Simulation summary

Crystal	Symmetry	System	Theory	Remark	Result
gas-phase reaction GaMe2Et → GaMeEt + Me	-	-	CCSD(T)//PBE0-D3(BJ)	not checked against measurements	BDE_298 318.0 kJ mol⁻¹
amorphous indium-zinc oxide (1:3 In:Zn)	-	O atom (bonded to 2 In and 1 Zn; 3.08 Å from the defect) at an O vacancy holding one H (charge -1; as H on metal; the missing O was bonded to 1 In and 3 Zn; nearest metals Zn at 1.5 Å, Zn at 1.7 Å, Zn at 1.8 Å, Zn at 2.6 Å and Zn at 2.9 Å)	r²SCAN	such values missed their lab check; a learned potential made the glass; metals trap two of the electrons, and in HSE06 such forms are almost never as stable as charge +1	¹⁷O quadrupole coupling C_Q (eQV_zz/h) 4.89 MHz; quadrupole asymmetry parameter η 0.29
the reaction IrH(PF3)* → Ir(PF3)* + H* on Si-terminated IrSi(011) (axes b < a < c)	-	-	harmonic transition-state theory on rev-vdW-DF2	this method missed its lab check on barriers	log10(kf/s⁻¹) at 200 °C 4.3; log10(kf/s⁻¹) at 300 °C 5.8; log10(kf/s⁻¹) at 400 °C 6.9; log10 of the reverse rate constant in s⁻¹ at 300 °C, per site at unit coverages 8.9
gaseous 1-isopropylcyclopentadiene (iPrCpH)	-	C atom (bonded to H and 2 C; C-C 1.35 to 1.50 Å), isolated molecular species	RPBE ΔSCF on r2SCAN+rVV10 geometries	-	C 1s ionization potential (IP, relative to vacuum, aligned to one experimental line) 289.58 eV; XPS chemical shift of C 1s vs. C bonded to 4 H in CH₄(g) -1.26 eV
atomic Al adsorbed on Ir(111)	-	-	rev-vdW-DF2	this method missed its lab check	formation energy with solid elemental Al as reference -1.25 eV
cubic BAs	F-43m	F on As's site, charge -1, 1 unpaired electron, F relaxed off the site	r²SCAN	-	interatomic distance between F and the closest of the boron atoms neighboring it or its unrelaxed position 1.39 angstrom; k_stretch(F–B) for the B closest to F among those adjacent to it or to its initial site 23.6 eV/Å²; F–B distance for the 2nd to 4th nearest B atoms among the neighbors of F and of its initial site 2.65 angstrom; longitudinal spring constant between fluorine and its 2nd through 4th nearest boron atoms among the neighbors of its relaxed and initial positions 1.0 eV/Å²
AlN(0001) surface with 3/4 of the topmost Al atoms terminated by NH₂ and the remaining 1/4 by NH₃	-	Si atom (in Cl5Si2; bonded to 3 Cl and Si) of reacted Si2Cl6 (split into Cl5H2NSi2 (with NH2 from the slab, with no bond to the surface) and Cl (on Al)), areal coverage of 1.00 per square nanometer	r2SCAN ΔSCF on r2SCAN+rVV10 geometries	its lab check passed, but had no case like this; the slab has an unscreened polarization field; the slab's own field lowers the top's lines by roughly 0.55 eV against the substrate's; other products may be lower	EB(Si 2p3/2) (adsorbate-free surface E_vac = 0, calibrated to one experimental line) 107.33 eV
β-Ga2O3	C2/m	interstitial N	HSE06	a lower state may be missing; the host's gap may be too narrow; this method missed its lab check	transition level (+/3+) above Ev 1.73 eV; transition level (+/3+) below Ec 2.49 eV; donor level (0/+) above Ev 2.16 eV; donor level (0/+) below Ec 2.06 eV